Within RPBE//rev-vdW-DF2, an adlayer of Cp on Si-terminated CoSi2(111) (1.12 nm² cell) (remark: not checked against measurements) is found to have an average formation energy per adsorbate with respect to CH4 and H2 gases, 0.9 adsorbates/nm² of 6.96 eV, an average formation energy per adsorbate with respect to CH4 and H2 gases, 1.8 adsorbates/nm² of 7.07 eV and an average formation energy per adsorbate with respect to CH4 and H2 gases, 2.7 adsorbates/nm² of 7.22 eV.
Within PBE0-D3(BJ)/SMD//B3LYP-D4, the aqueous etch step in which HF breaks the Si-N bond of Si(NH2)2-NH in silicon nitride modeled as the ring cluster Si(NH2)2NH(SiH2NH)3 (microsolvated by 3 extra waters, 1 mol/L etchant, associative route) (remark: this method missed its lab check; in ωB97M-V/SMD it lies below a neighboring minimum, so is no barrier from that side) is found to have a Gibbs free energy of TS2 (2 H transfers) relative to the separated reactants at 25 °C of 5.9 kJ mol⁻¹ and a free energy of the Si–N bond-breaking transition state TS4 relative to the isolated reactants at 25 °C of 3.7 kJ mol⁻¹.
RhCl(CO)2* → RhCl(CO)* + CO* over the Si-terminated (011) facet of RhSi (MnP-type structure, b < a < c) was studied in RPBE//rev-vdW-DF2 (remark: it probably has a faster way to split; DFT didn't follow the whole path), where its barrier height from the adsorbed reactant to the transition state equals 0.13 eV and its saddle-point energy with respect to the gaseous reactant equals -1.87 eV.
Within scalar-relativistic MP2, an isolated neutral Sn–W atom pair (lowest-energy electronic solution found, vs. two non-interacting atoms) (remark: not checked against measurements; lacks spin-orbit coupling, which matters here) is found to have a V(r = 1.1 Å) of 181.3 eV, a V(r = 1.2 Å) of 118.8 eV, a V(r = 1.3 Å) of 78.16 eV, a V(r = 1.4 Å) of 51.21 eV, a V(r = 1.5 Å) of 33.14 eV and a V(r = 1.6 Å) of 21.26 eV.